Computed values

crystal & symmetry & system & theory & result & measured \\
\hline
dizirconium silicide(101) slab & I4/mcm, No. 140 & 4.1 Å thick film & PBEsol & near-Fermi-level density of states (DOS, window half-width ≈ 0.2 eV) 1.057 states/eV per atom & - \\
2H-lead iodide & - & - & PBE0@PBE & calculated energy gap 3.60 eV & band gap = 2.6 eV (300 K) \\
In$_{4}$NPAs$_{2}$ & R3m, No. 160 & neutral As vacancy (site 1 of 2), 32-atom host supercell, chemical potentials taken from the elemental phases & PBEsol & E$_{form}$ 1.57 eV & - \\
ordered Mg$_{0.5}$Zn$_{0.5}$O & P3m1, No. 156 & neutral Zn-on-Mg antisite, 36-atom host supercell, chemical potentials taken from the elemental phases & MACE-MPA-0 (machine-learned potential) & E$_{form}$ 2.39 eV & - \\
antimony arsenide & R3m, No. 160 & - & SCAN & maximum zone-centre vibrational frequency of the computational cell 206.5 1/cm & - \\
CoCuGe2 & Pmn21 & (100) surface, 5.2 Å film & PBEsol & average nearest-neighbor distance ⟨d$_{NN}$⟩ 2.303 Å; extent of the slab's atomic coordinates along the surface normal 3.462 Å; minimum distance between any two atoms 2.253 Å & - \\
CuAl2-type NiTa$_{2}$(101) slab & - & 5.6 Å thick film & LDA & near-Fermi-level density of states (DOS, window half-width ≈ 0.2 eV) 1.065 states/eV per atom & - \\
Ni$_{2}$Co$_{2}$Zr$_{3}$Si$_{5}$ & Pmm2, No. 25 & Ru substituting for Co (next to 6 Si and 2 Zr), sublattice concentration 1/4 & PBE & unit cell dimension a 4.058 Å; lattice parameter b 4.074 Å; c-axis length 11.60 Å; average bond length at the dopant site (8 nearest neighbors) 2.591 Å; relative change in mean atomic volume 1.510 % & - \\